Simulation summary

F/W(110) with 10.6 F atoms nm⁻² adsorbed on the originally clean surface, cell area 0.85 nm²; r2SCAN+rVV10 (remark: from a provisional projection); mean F-W ICOHP for added fluorine bonded to 2 W -3.02 eV; mean F-W bond order (ICOBI) for added F bonded to 2 W 0.31